{"compound": "Ga2InN4Sc", "space_group": "R-3m, No. 166", "system": "neutral missing Sc atom (VSc), cell size N_atoms = 32", "method": "PBEsol", "remark": "doubtful: the moment doesn't fit the electron count, so bands are partly filled on this k-mesh", "calculated width of the largest electronic gap close to EF [eV]": 1.292, "calculated E_LUMO − E_HOMO [eV]": 0.000}
{"compound": "LaPt4Zn", "space_group": "F-43m, No. 216", "method": "HSE06", "mean density of states in a window of roughly ±0.4 eV centred on EF [states/eV per atom]": 0.291}
{"compound": "In4SSe3", "space_group": "Pm, No. 6", "method": "LDA", "mh* (harmonic average over directions) [m0]": 0.132}
{"compound": "Ti4AuInN2", "space_group": "P-6m2", "system": "neutral Ti-on-Au antisite, 32-atom cell, from the pure elements", "method": "PET-OMat-S (machine-learned potential)", "E_f [eV]": 0.59}